Computed values

When a neutral chlorine-site vacancy in tetragonal anhydrous magnesium chloride in P4₂/mnm, tetragonal (biaxial ε∥ = -1% on (001), 24 atoms/cell) is calculated with PW91 (remark: doubtful: a missing or small moment may come from starting with too little spin, or none), the net μ_spin per cell is 0.000 μB and the maximum spin magnetic moment on a single atom is 0.000 μB.
We ran PBE+D3(BJ) on Br substituting for S (site 3 of 4) in WMoS4 in P-3m1 (1 in 32) and found that its substitution energy E_sub is 1.95 eV.
When a tantalum atom occupying a hafnium lattice site in orthorhombic ordered Hf₀.₅Ti₀.₅O₂ in Pmc2₁, orthorhombic (sublattice concentration 1/4) is calculated with r2SCAN (remark: doubtful), the net μ_spin per cell is 1 μB and the maximum spin magnetic moment on a single atom is 0.201 μB.
When a (001) slab of monoclinic GeSiN₂O in P2₁, monoclinic (9.7 Å thick film) is calculated with HSE06@PBE, the ionization potential is 7.42 eV.
We ran PBE on orthorhombic ordered W₀.₅Mo₀.₅ in Cmmm, orthorhombic (remark: doubtful: it includes the strain energy of another functional's geometry) and found that its E_form is 0.01 eV per atom.
When a (001) slab of rock-salt strontium monosulfide in Fm3̄m, cubic (14.9 Å thick film) is calculated with HSE06@PBE, the theoretical band-gap energy is 3.50 eV. Experimentally, bulk SrS (Fm-3m) has a band gap of 4.1 eV (298 K).
When the (010) surface of Ta2O5 in Cmmm (19.7 Å film) is calculated with PBE, the E_vac − E_CBM is 4.64 eV. When Ta2O5 (phase not stated) is measured, the electron affinity is 3.3 eV.
When neutral interstitial copper in rock-salt thallium monochloride in Fm3̄m, cubic (32-site supercell, μ_Tl at the Tl-rich limit) is calculated with optB88-vdW (remark: doubtful: it includes the strain energy of another functional's geometry), the formation energy is 2.34 eV.
When a (110) slab of orthorhombic Pt₃NiS₄ (platinum nickel sulfide) in Pmmm, orthorhombic (14.9 Å thick film) is calculated with PBE, the mean nearest-neighbour (NN) spacing is 2.253 Å, the film thickness measured between the outermost atomic centers is 13.47 Å and the smallest interatomic separation is 2.105 Å.
We ran rigid-ion Morse (force field) on a (100) slab of tetragonal ordered Sn₀.₅Si₀.₅O₂ in P4̄2₁m, tetragonal (4.5 Å thick film) and found that its surface energy γ is 1.30 J m-2.
We ran LDA on MoWFe2Ga4Ge4 in I-42m and found that its theoretical density is 8.737 g/cc, its mean nearest-neighbour (NN) spacing is 2.496 Å, its a-axis length is 5.617 Å, its lattice parameter c is 11.58 Å, its mean interatomic distance between molybdenum and its 12 nearest neighbouring atoms is 2.659 Å and its mean interatomic distance between tungsten and its 12 nearest neighbouring atoms is 2.665 Å.
When orthorhombic B₄AlSb₅ in Imm2, orthorhombic is calculated with PET-OMAD-S (machine-learned potential), the E_form is 0.35 eV per atom.
We ran SevenNet-0 (machine-learned potential) on a (100) slab of tetragonal SrAg₂Si₂ (strontium silver silicide) in I4/mmm, tetragonal (4.3 Å thick film) and found that its surface energy γ is 0.73 J m-2.
When a (001) slab of orthorhombic intermetallic FeCo₂ in Cmcm, orthorhombic (4.1 Å thick film) is calculated with EAM (force field), the surface energy γ is 1.80 J m-2.
When a lead atom occupying a gallium lattice site in a sheet of ordered In₀.₅Ga₀.₅Se (sublattice concentration 1/9) is calculated with PBEsol (remark: doubtful: the moment doesn't fit the electron count, so bands are partly filled on this k-mesh), the net μ_spin per cell is 0.500 μB and the maximum spin magnetic moment on a single atom is 0.049 μB.
We ran PBE on neutral interstitial oxygen in cubic intermetallic Au₃Cd in Pm3̄m, cubic (32-site supercell) and found that its DOS within ~0.4 eV of EF is 0.301 states/eV per atom.